Computed values

r²SCAN+rVV10 gives the band of the Al-O stretch of OH bonded to Al (mixed with the bend of OH bonded to Al; motion of the slab's own bonds; the higher in wavenumber of 2 such; 2 modes per cell) on (0001) surface of AlN with three quarters of the outermost aluminum atoms bonded to OH and the remainder to H2O (computational cell 1.0 nm² in area) (remark: the slab has an unscreened polarization field; noisy force constants) a harmonic wavenumber (intensity-weighted mean) of 797 cm-1.
G0W0@ωB97X-D3(BJ)//ωB97X-D3(BJ) predicts that gaseous GeMe(OH) (name: hydroxo(methyl)germanium) (remark: not checked against measurements) has a binding energy of occupied level 8 (counted from the highest, with levels of like energy grouped) of 22.4 eV and a binding energy of occupied level 9 (counted from the highest, with levels of like energy grouped) of 30.5 eV.
HSE06-D3(BJ) on r²SCAN+rVV10 geometries predicts that an antiparallel bilayer of CdI2-type ZnBr2 on HfSe2 in AbC AcB stacking (sites lettered from the bottom, anions in capitals, strained to a common lattice) (remark: not checked against measurements) has an electrostatic potential step (vacuum above minus below) of 80.6 mV.
DFT-r2SCAN predicts that an O atom (bonded to 4 In; 3.52 Å from the defect) at an O vacancy (charge +2; the missing O was bonded to 1 In and 2 Ga; nearest metals Ga at 2.1 Å, Ga at 2.4 Å, Ga at 2.8 Å, In at 3.2 Å and Ga at 3.4 Å) in amorphous indium gallium oxide with an atomic In:Ga ratio of 1:2 (remark: such values missed their lab check; a learned potential made the glass; includes a lasting rearrangement of the glass) has a quadrupole coupling C_Q of ¹⁷O of 2.40 MHz and a field-gradient asymmetry η of 0.79.